PBE0-D3(BJ)//ωB97X-D3(BJ) run on the product complex of the gas-phase reaction MoF6 + Si(NH2)3 → MoF5 + SiF(NH2)3, doublet; second reactant: a molecular model of a K centre, which is a threefold Si with an unpaired electron; surface modeled: silicon nitride (remark: not checked against measurements) finished: ΔH_298 with respect to the isolated reactants = -432.8 kJ mol⁻¹